Calculated properties

Within r²SCAN, a neutral Zn vacancy in BeZnSi2As4 (I-42m) (in the zinc-rich limit) is found to have a formation energy of 2.50 eV.
Within r2SCAN+rVV10, a neutral Te vacancy in IrOsSbTeS2 (P2_1) (in the tellurium-rich limit) is found to have a formation energy of 4.64 eV.
A neutral O vacancy in K2Mn(SO4)F3 (Pbcn) (in the oxygen-rich limit) was studied in r2SCAN+U, where its formation energy equals 2.98 eV.
A neutral Se vacancy in Ca3Zn2As2Se2 (R-3m) (Se-rich) was studied in r2SCAN+rVV10, where its formation energy equals 5.17 eV.
Within GGA-PBEsol, a neutral O vacancy in RbTh2(AsO4)3 (C2/c) (in the oxygen-rich limit) is found to have a formation energy of 2.18 eV.
A neutral Ga vacancy in LiBe2GaSe4 (I-4) (in the gallium-rich limit) was studied in r²SCAN, where its formation energy equals 4.72 eV.
Within r²SCAN, a neutral N vacancy in NiMn3Mo2N6 (P-3m1) (N-rich) is found to have a formation energy of 0.72 eV.
Within r²SCAN, a neutral N vacancy in Cs2B3ON3 (P321) (N-rich) is found to have a formation energy of 6.98 eV.
A neutral Zr vacancy in Zr8Rh7Bi8 (F-43m) (in the zirconium-rich limit) was studied in r²SCAN, where its formation energy equals 0.29 eV.
Within r²SCAN, a neutral N vacancy in CaBe2N2 (I4/mcm) (N-rich) is found to have a formation energy of 4.62 eV.
Within r2SCAN+D4, a neutral S vacancy in ThZr3S8 (P-3m1) (in the sulfur-rich limit) is found to have a formation energy of 2.96 eV.
Within r2SCAN+rVV10, a neutral Se vacancy in LiAcMo6Se6S2 (P1) (in the selenium-rich limit) is found to have a formation energy of 3.10 eV.
Within r2SCAN+rVV10, a neutral Te vacancy in NaBaSr2GaSbAsTe2 (P2_1/c) (in the tellurium-rich limit) is found to have a formation energy of 4.55 eV.
Within r²SCAN, a neutral O vacancy in SrTaO3 (I4/mcm) (O-rich) is found to have a formation energy of 5.86 eV.
Within r²SCAN, a neutral Ca vacancy in Ca2SnTe3 (I4/mmm) (in the calcium-rich limit) is found to have a formation energy of 3.71 eV.
A neutral O vacancy in Gd3AuO6 (P-1) (in the oxygen-rich limit) was studied in r²SCAN, where its formation energy equals 2.54 eV.
Within r2SCAN+rVV10, a neutral Ag vacancy in Ag2S3 (Fdd2) (in the silver-rich limit) is found to have a formation energy of -0.17 eV.
Within r²SCAN, a neutral N vacancy in Hf12ZrN7 (R-3) (in the nitrogen-rich limit) is found to have a formation energy of 3.73 eV.
Within GGA-PBEsol, a neutral Ti vacancy in Ti7AgGa2 (P4/mmm) (in the titanium-rich limit) is found to have a formation energy of 1.89 eV.
A neutral O vacancy in Na3Al2V3O12 (Ia-3d) (O-rich) was studied in r²SCAN, where its formation energy equals 5.55 eV.
A neutral O vacancy in W2Sb4O13 (P1) (O-rich) was studied in r2SCAN+U, where its formation energy equals 1.30 eV.
Within r2SCAN+rVV10, a neutral Sb vacancy in InSbSe (P3m1) (in the antimony-rich limit) is found to have a formation energy of 1.88 eV.
Within GGA-PBEsol, a neutral O vacancy in K2BiPaO6 (Fm-3m) (in the oxygen-rich limit) is found to have a formation energy of 2.10 eV.
Within r2SCAN+rVV10, a neutral Te vacancy in Mg2Cd3TeSe4 (I-4m2) (Te-rich) is found to have a formation energy of 3.67 eV.